DFT results

With N12, we obtain for a (101) film of Zr5Ga3 (about 7 Å thick, with Al for the outermost Ga) a density of states within about 0.2 eV of the Fermi level of 1.242 states/eV per atom.
Calculations on Ti2ScN2 [Immm, orthorhombic] with HSE yield a density of states within about 0.2 eV of the Fermi level of 0.356 states/eV per atom.
With mBEEF, we obtain for the (110) surface of Pt2YMg [Fm-3m, cubic] (7.0 Å film) (remark: doubtful) a density of states within about 0.2 eV of the Fermi level of 0.277 states/eV per atom.
With GGA-PBEsol, we obtain for the (110) surface of MoCo2Al [Fm-3m] (8.2 Å film) a density of states within about 0.2 eV of the Fermi level of 0.711 states/eV per atom, a spin polarisation near the Fermi level of 28.46 % and a largest spin moment on one atom of 1.004 μB.
Calculations on the (001) surface of AuZn [P213] (10.0 Å film) with DFT-LDA yield a density of states within about 0.2 eV of the Fermi level of 0.296 states/eV per atom.
With r2SCAN+SOC, we obtain for the (100) surface of MoV2Nb8 [C2/m, monoclinic] (7.5 Å film) a density of states within about 0.2 eV of the Fermi level of 1.259 states/eV per atom.
With PBEsol+SOC, we obtain for Ru2MnAs [Fm-3m, cubic] a density of states within about 0.2 eV of the Fermi level of 0.613 states/eV per atom, a largest spin moment on one atom of 3.274 μB and a largest orbital moment on one atom, in size of 0.035 μB.
Calculations on the (110) surface of CsCl-type ZnSc (14.0 Å film) with DFT-LDA yield a density of states within about 0.2 eV of the Fermi level of 1.145 states/eV per atom.